Calculated properties

With r²SCAN+rVV10, we obtain for MnTaS₄ (No. 10) a net magnetization of 0.6 μB/atom. Calculations on CeYH₂Cl₄ (No. 187) with r²SCAN+rVV10 yield a net magnetization of 0.0 μB/atom. Calculations on USiPO (Pmc21) with DFT-r2SCAN yield a net magnetization of 0.0 μB/atom. With r²SCAN+rVV10, we obtain for CsGdTeS (No. 187) a net magnetization of 0.0 μB/atom.